PBE+rVV10L run on NiAs-type PdSb finished: density of states within about 0.2 eV of the Fermi level = 0.450 states/eV per atom, mean Fermi velocity = 8.214 10⁵ m/s
r²SCAN run on NiRu [P4/mmm, no. 123] finished: density of states within about 0.2 eV of the Fermi level = 1.237 states/eV per atom, mean Fermi velocity = 4.031 10⁵ m/s, Drude plasma energy (mean over directions) = 7.617 eV, Drude plasma energy (in the basal plane) = 7.779 eV, Drude plasma energy (along c) = 7.283 eV, resistivity times mean free path, ρλ (mean over directions) = 4.484 10⁻¹⁶ Ω m²
GGA-PBEsol run on ordered Zr0.25Hf0.75N [Pm-3m, no. 221] finished: density of states within about 0.2 eV of the Fermi level = 0.317 states/eV per atom, shear modulus (Hill average) = 164.9 GPa, Young's modulus (Hill average) = 414.0 GPa, elastic constant C11 = 617.3 GPa, elastic constant C12 = 114.0 GPa, elastic constant C44 = 123.5 GPa
GGA-PBEsol run on Ge, at a pressure of 0.5 GPa (remark: doubtful) finished: density of states within about 0.2 eV of the Fermi level = 0.016 states/eV per atom
RPBE run on anti-CdI2-type Ag2F, +2% uniaxial strain parallel to [1-100] finished: density of states within about 0.2 eV of the Fermi level = 0.133 states/eV per atom, Drude plasma energy (mean over directions) = 4.388 eV, resistivity times mean free path, ρλ (mean over directions) = 25.11 10⁻¹⁶ Ω m², energy relative to the unstrained cell = 0.689 meV/atom, uniaxial stress, positive in tension = 0.755 GPa
BLYP run on MoAg2 [Immm] finished: density of states within about 0.2 eV of the Fermi level = 0.999 states/eV per atom, mean Fermi velocity = 3.025 10⁵ m/s, spin polarisation near the Fermi level = 30.38 %, largest spin moment on one atom = 0.588 μB
GGA-PBE run on CoPtNiAl3 [P4mm] finished: density of states within about 0.2 eV of the Fermi level = 0.473 states/eV per atom
rev-vdW-DF2 run on hexagonal close-packed Re, at a pressure of 5 GPa finished: density of states within about 0.2 eV of the Fermi level = 0.791 states/eV per atom